formula; symmetry; system; theory; result
TiSn2PtS8; Cm; at 4 GPa; r²SCAN+rVV10; "longest distance from Pt to its first shell of neighbours 2.386 Å; change in volume -9.007 %"
BiF6Tl; Fm-3m; -1.2% uniaxial strain along [001]; PET-OMat-S (machine-learned potential); volume 22 Å³/atom
BiFTe; P3m1; -; r²SCAN+D3(BJ); theoretical band gap 1.4 eV
CrLuO4; I41/amd; spins alternating (001) planes; DFT (r2SCAN); "density of states within about 0.4 eV of the Fermi level 0.361 states/eV per atom; largest spin moment on one atom 0.973 μB; energy relative to the ferromagnetic start 34.14 meV per Cr atom"